{"formula": "ScSbSe2Te", "sg": "R3m, No. 160", "xc": "LDA", "remark": "doubtful: it includes the strain energy of another functional's geometry", "ΔEf [eV atom⁻¹]": -0.91}
{"formula": "iridarsenite (IrAs2)", "xc": "SevenNet-0 (machine-learned potential)", "ΔEf [eV atom⁻¹]": -0.47}
{"formula": "CeRuPO", "sg": "P4/nmm, No. 129", "xc": "PBEsol", "ΔEf [eV atom⁻¹]": -2.09}
{"formula": "Bi3AsSb4Se6Te6", "sg": "Pm, No. 6", "xc": "r2SCAN+rVV10", "remark": "doubtful: it includes the strain energy of another functional's geometry", "ΔEf [eV atom⁻¹]": -0.23}
{"formula": "YAl5N6", "sg": "C2/m, No. 12", "xc": "r2SCAN+rVV10", "ΔEf [eV atom⁻¹]": -1.41}
{"formula": "TaNbP2", "sg": "P-6m2", "xc": "MACE-MPA-0 (machine-learned potential)", "ΔEf [eV atom⁻¹]": -0.92}
{"formula": "Co3NiHfZrSi4", "sg": "P2, No. 3", "xc": "PBE", "remark": "doubtful: it includes the strain energy of another functional's geometry", "ΔEf [eV atom⁻¹]": -0.73}
{"formula": "SbBr3", "sg": "C2/m, No. 12", "xc": "PET-OMat-S+D3(BJ) (machine-learned potential)", "ΔEf [eV atom⁻¹]": -0.89, "experiment": "SbBr3 (phase not stated): formation enthalpy = -259 kJ/mol (298 K)"}
{"formula": "BaSr2Ca15", "sg": "C2/m, No. 12", "xc": "r2SCAN", "ΔEf [eV atom⁻¹]": 0.02}
{"formula": "BaFe2PAs", "sg": "I4mm, No. 107", "xc": "PBEsol", "ΔEf [eV atom⁻¹]": -0.74}
{"formula": "Ag2In3", "sg": "P-3m1, No. 164", "xc": "PBEsol", "ΔEf [eV atom⁻¹]": 0.01}
{"formula": "BiSb3S4Br4", "sg": "Pm, No. 6", "xc": "PBE+D3(BJ)", "ΔEf [eV atom⁻¹]": -0.66}
{"formula": "Zr2HfTiGe4Si4", "sg": "C2, No. 5", "xc": "PET-OMat-S (machine-learned potential)", "ΔEf [eV atom⁻¹]": -0.48}
{"formula": "ZrAlN2", "sg": "P-3m1, No. 164", "xc": "PET-MAD-S 1.6 (machine-learned potential)", "ΔEf [eV atom⁻¹]": -1.34}
{"formula": "MoReSe4", "sg": "Cm, No. 8", "case": "two-dimensional crystal, 1-layer", "xc": "rev-vdW-DF2", "ΔEf [eV atom⁻¹]": -0.33}
{"formula": "alpha-PbO2-type GeO2", "sg": "Pbcn, No. 60", "xc": "RPBE", "remark": "doubtful: it includes the strain energy of another functional's geometry", "ΔEf [eV atom⁻¹]": -1.34, "experiment": "GeO2 (quartz type, P3121): formation enthalpy = -131.7 kcal/mol, or -1.904 eV/atom"}